When O10 Sr4 Zr3 (No. 61) is calculated with r2SCAN, the bulk elastic modulus is 144 GPa. When B2 Co9 Ge4 (No. 121) is calculated with r2SCAN, the largest atom-resolved magnetic moment is 0.94 Bohr magnetons, the spontaneous magnetization is 0.50 T, the abs((N_↑ − N_↓)/(N_↑ + N_↓)) at E_F is 14 % and the ferromagnetic stabilization energy relative to the lowest competing magnetic order is 20 meV per magnetic atom. When the (10-1) facet of ordered RuGe0.5Si0.5 (No. 4) is calculated with r2SCAN, the surface energy per unit area is 2.02 J m⁻². When Mg2PtO4 (I-42d) is calculated with r2SCAN, the cell volume per atom is 11.1 Å3/atom. When In1 Ni2 Sb1 (No. 187) is calculated with r2SCAN+rVV10, the formation enthalpy is -0.21 eV/atom. When Ag2 As1 O6 Sb1 (No. 74) is calculated with r2SCAN, the cell volume per atom is 12.4 Å3/atom. When the (0001) facet of Cs1 N4 Ta1 W1 (No. 157) is calculated with r2SCAN+rVV10 (remark: may be polar), the surface energy per unit area is 0.46 J m⁻². In experiments on WO3 (P21/c), the smallest direct gap is 3.5 eV (direct optical gap, photoelectrochemical). When tungsten trioxide (No. 184) is calculated with HSE06, the calculated E_g^dir is 3.06 eV. We ran PBEsol on Ac3 Cu4 Si4 (No. 71) and found that its net magnetic moment μ is 0.00 μB per atom. We ran r2SCAN on tetragonal thulium pyrogermanate and found that its shear modulus is 69 GPa and its Young's modulus of elasticity is 181 GPa. We ran r2SCAN+rVV10 on the (01-15) facet of Al1 Cd1 Sb1 Te1 (No. 160) (remark: may be polar) and found that its surface energy per unit area is 0.68 J m⁻². We ran r2SCAN on K2BeSiH6 (P3m1) and found that its formation enthalpy is -0.22 eV/atom.